DFT results

Na6CoSe4 in P63mc; r2SCAN meta-GGA; calculated largest E_g near the Fermi energy: 1.581 eV; calculated E_LUMO − E_HOMO: 1.581 eV
SrHI in P4/nmm, Br substituting for I, 12.5% Br; HSE06+D3; calculated largest E_g near the Fermi energy: 4.400 eV; calculated E_LUMO − E_HOMO: 4.400 eV
WAlO4 in C2/m; r2SCAN+D3(BJ)-ATM; calculated largest E_g near the Fermi energy: 1.413 eV; calculated E_LUMO − E_HOMO: 1.413 eV
trigonal WMo₂S₅Te in P3m1, neutral Mo-on-W antisite, 63-atom supercell; HSE06 hybrid DFT; calculated largest E_g near the Fermi energy: 0.337 eV; calculated E_LUMO − E_HOMO: 0.337 eV
monoclinic MgCu₂SiS₃Se in Cm; HSEsol; calculated largest E_g near the Fermi energy: 2.711 eV; calculated E_LUMO − E_HOMO: 2.711 eV
triclinic MgSc₂VO₆ in P1, neutral interstitial Ar, 30-atom supercell; PBEsol0; calculated largest E_g near the Fermi energy: 3.479 eV; calculated E_LUMO − E_HOMO: 3.479 eV; total spin magnetic moment of the cell: 3 Bohr magnetons; maximum spin magnetic moment on a single atom: 0.821 Bohr magnetons
tetragonal CaC₄O₄ in I4₁/amd, neutral vacant O site, 36-atom supercell; DSH; calculated largest E_g near the Fermi energy: 5.200 eV; calculated E_LUMO − E_HOMO: 5.200 eV
orthorhombic BaPdNiO₄ in Imma; HSEsol; calculated largest E_g near the Fermi energy: 2.076 eV; calculated E_LUMO − E_HOMO: 2.076 eV; maximum spin magnetic moment on a single atom: 1.720 Bohr magnetons
triclinic CaSb₂S₄ in P1; vdW-DF2; calculated largest E_g near the Fermi energy: 1.313 eV; calculated E_LUMO − E_HOMO: 1.313 eV
tetragonal Cd₄S₃Se in P4̄m2; HSE06 hybrid DFT; calculated largest E_g near the Fermi energy: 1.867 eV; calculated E_LUMO − E_HOMO: 1.867 eV
orthorhombic CsCrI₃ in Pbcn, Te substitutional on I (site 1 of 2), 1 in every 24 substituted; DFT (PBEsol); calculated largest E_g near the Fermi energy: 0.314 eV; calculated E_LUMO − E_HOMO: 0.000 eV
YAgSSe in P21, Cl substituting for Se, 1 in 8; r2SCAN-L; calculated largest E_g near the Fermi energy: 1.442 eV; calculated E_LUMO − E_HOMO: 0.000 eV
monoclinic InNbO₄ in C2/m; DFT (PBEsol); calculated largest E_g near the Fermi energy: 3.554 eV; calculated E_LUMO − E_HOMO: 3.554 eV
monoclinic MgZnSiO₄ in Cm, Ga substitutional on Si (site 1 of 2), 1 in every 4 substituted; r2SCANh; calculated largest E_g near the Fermi energy: 2.033 eV; calculated E_LUMO − E_HOMO: 1.224 eV; total spin magnetic moment of the cell: 1 Bohr magnetons; maximum spin magnetic moment on a single atom: 0.715 Bohr magnetons
orthorhombic Sn₂Ge₃Si₃ in Amm2, neutral interstitial H, 32-atom supercell; SOGGA11-X (remark: doubtful: a missing or small moment may come from starting with too little spin, or none); calculated largest E_g near the Fermi energy: 1.127 eV; calculated E_LUMO − E_HOMO: 0.000 eV; total spin magnetic moment of the cell: 0.000 Bohr magnetons; maximum spin magnetic moment on a single atom: 0.000 Bohr magnetons
cubic Mg₆SnO₈ in Fm3̄m, Ag substitutional on Mg, 1 in every 24 substituted; mBEEF; calculated largest E_g near the Fermi energy: 2.857 eV; calculated E_LUMO − E_HOMO: 0.633 eV